Crystal & Symmetry & System & Functional & WF [eV] \\
\hline
PdCuZnAl & - & (110) film, about 11 Å thick, with In for the outermost Al & r²SCAN & 4.53 \\
Mg2RhSi & P6_3/mmc & (10-10) surface, 3.6 Å slab & DFT-LDA & 3.06 \\
TaCoCuAl & F-43m & (110) surface, 10.5 Å slab & WC & 4.57 \\
La2Sb & Pnma & (110) surface, 8.1 Å slab & r²SCAN & 2.86 \\
Pt2Si3 & P6_3/mmc & (10-10) surface, 6.8 Å slab & DFT-LDA & 5.05 \\
Au6In2Sn & C2/m & (010) surface, 8.0 Å film & r²SCAN+rVV10 & 4.68 \\
SrPt2CuSi2 & - & (10-10) surface slab, thickness ≈ 11 Å, indices referred to the ordered cell, Ni substituted for the outermost Pt & GGA-PBEsol & 4.42 \\
NiSi & - & (001) film, about 8 Å thick, with Ti for the outermost Ni & MGGAC & 4.55 \\
Pd6Cu2Ge & C2/m & (001) surface, 15.4 Å slab & HISS & 4.50 \\
Ga2Al3O8 & C2/m & (100) surface, 13.5 Å slab & HISS & 8.29 \\
Pt2PdIn4 & - & (10-11) surface slab, thickness ≈ 7 Å, indices referred to the ordered cell, Ga substituted for the outermost In & TM & 4.46 \\
GaBiTe2 & R-3m & (10-10) surface, 3.8 Å slab & r²SCAN & 4.72 \\
Y2ZnSn & P2_1/m & (001) surface, 7.9 Å slab & r²SCAN+rVV10 & 2.70 \\
LaPdCd & P-62m & (10-10) surface, 6.6 Å film & vdW-DF-cx & 2.37 \\
MgCu2Zn4 & R-3m & (0001) surface, 12.4 Å slab & HSE & 3.83 \\
RhSn4 & Ccce & (010) surface, 11.5 Å slab & HSE & 4.41 \\
MgPt2In & I4/mmm & (100) surface, 8.3 Å slab & r²SCAN+rVV10 & 4.25 \\
FeCoNi & - & (001) surface slab, thickness ≈ 11 Å, indices referred to the ordered cell, Mn substituted for the outermost Fe & HSE & 3.78 \\
YZn2Ga & - & (10-10) surface slab, thickness ≈ 7 Å, indices referred to the ordered cell, La substituted for the outermost Y & WC & 2.90 \\
VNi5 & Cmmm & (100) surface, 5.2 Å slab & r²SCAN & 4.77 \\
TaPt2 & - & (001) film, about 8 Å thick ({11-20} on the underlying hexagonal axes), with V for the outermost Ta & GGA-PBEsol & 4.49 \\
NiCuIn4 & - & (101) surface slab, parent-cubic {111} orientation, with a thickness of about 7 Å & rev-vdW-DF2 & 4.32 \\
Ru2Rh & P-3m1 & (0001) surface, 12.8 Å slab & DFT-LDA & 5.24 \\
Ca3Pt2In3 & P-62m & (10-10) surface, 6.4 Å slab & GGA-PBEsol & 3.02 \\